First-principles data

At the B3LYP level, NaAuPbSe2 [P-1] shows a calculated widest gap in the density of states around EF of 1.885 eV and a calculated gap between the highest occupied and lowest unoccupied levels of 1.885 eV.
According to HSE06 hybrid DFT, a (001) film of TaSn (about 11 Å thick, with Pb for the outermost Sn) has an electronic density of states near the Fermi level (within about 0.2 eV) of 0.339 states/eV per atom.
At the DFT (PBEsol) level, Sn substituting for Ga in AgGa2AsSe2 [I-4m2] (1 in 10) shows a substitution energy E_sub of 1.1 eV.
At the DFT (PBEsol) level, Ni8BC3 [P422, No. 89] shows a volume of 8 Å³/atom.
According to DFT (PBEsol), Zn replacing Al (Zn_Al) in Hf6PtAl2 [P-62m, No. 189] (substituted fraction x = 1/6) has a substitution energy E_sub of 0.7 eV.
At the r2SCAN meta-GGA level, a neutral vacant Ti site (Va_Ti) in Ti2MoRu [P4/mmm, No. 123] (32 atoms per supercell) shows an average outward movement of the atoms coordinating the defect site of -0.044 angstrom and a maximum host-atom displacement of 0.276 angstrom.
At the DFT (PBEsol) level, FeCo5Zn2 [I4/mmm, No. 139] shows a heat of formation of 0.0 eV atom⁻¹.
According to HISS, the LaNbPO (100) surface [P4/nmm, No. 129] (8.0 Å thick) has a calculated energy band gap of 0.0 eV.